Within PBE+D3(BJ), a two-dimensional crystal of 1T-PtSe$_2$ (N = 3 layers) is found to have a mean distance to the nearest neighbour of 2.521 Å, a height between the outermost atoms of 12.42 Å and a mean spacing of the layers of 4.901 Å.
A (110) film of FeRh (about 10 Å thick, with In for the outermost Fe) was studied in PBEsol, where its mean distance to the nearest neighbour equals 2.549 Å, its height between the outermost atoms equals 9.433 Å and its distance from a replaced site to the nearest atom of the rest of the film equals 2.652 Å.
the (100) Ni$_2$HfSi$_2$ surface (I4/mmm, #139) (film 3.7 angstroms in thickness) was studied in PBEsol, where its mean distance to the nearest neighbour equals 2.310 Å, its distance between the film's outermost nuclei equals 2.377 Å and its shortest distance between two atoms equals 2.217 Å.
The (11-20) surface of GaAlNAs (R3m) (5.4 Å film) was studied in PBEsol, where its mean distance to the nearest neighbour equals 2.007 Å, its distance between the film's outermost nuclei equals 4.541 Å and its shortest distance between two atoms equals 1.810 Å.
A (100) slab of rutile (TiO$_2$) (film 11.5 angstroms in thickness) was studied in PBEsol, where its mean distance to the nearest neighbour equals 1.879 Å, its distance between the film's outermost nuclei equals 11.11 Å and its shortest distance between two atoms equals 1.840 Å.
Within PBE, the (010) surface of HfWO4 (Cmmm) (14.0 Å film) is found to have a mean distance to the nearest neighbour of 2.011 Å, a distance between the film's outermost nuclei of 13.15 Å and a shortest distance between two atoms of 1.902 Å.
The (110) surface of PtPdAuIn (Pmm2) (7.1 Å film) was studied in PBE, where its mean distance to the nearest neighbour equals 2.795 Å, its distance between the film's outermost nuclei equals 5.169 Å and its shortest distance between two atoms equals 2.742 Å.
Within PBEsol, the (100) surface of tetragonal SrTiO3 (I4/mcm) (11.0 Å film) is found to have a mean distance to the nearest neighbour of 1.986 Å, a distance between the film's outermost nuclei of 10.27 Å and a shortest distance between two atoms of 1.756 Å.